Calculated properties

crystal & method & remark & result \\
\hline
gas-phase oxidative addition Ir(C2H4)Cp + HBr → IrH(C2H4)CpBr & ωB97X-D3(BJ) & - & Br–H distance in the product (broken bond) 2.68 angstrom; Mayer bond index for the cleaved Br-H bond in the product 0.02; r_Ir–Br (new bond, product geometry) 2.47 angstrom; MBO of the newly formed Ir–Br bond in the product 0.77; r_Ir–H (new bond, product geometry) 1.57 angstrom; MBO of the newly formed Ir–H bond in the product 0.84 \\
gas-phase oxidative-addition pathway from Pt(CH$_{2}$CHCH$_{2}$)$_{2}$ + HBr to PtH(CH$_{2}$CHCH$_{2}$)$_{2}$Br & ωB97X-D3(BJ) & the path may end in a higher isomer of the product & Br–H distance in the product (broken bond) 4.12 angstrom; Mayer bond index for the cleaved Br-H bond in the product 0.11; r_Pt–Br (new bond, product geometry) 2.57 angstrom; MBO of the newly formed Pt–Br bond in the product 0.60; r_Pt–H (new bond, product geometry) 1.55 angstrom; MBO of the newly formed Pt–H bond in the product 0.84 \\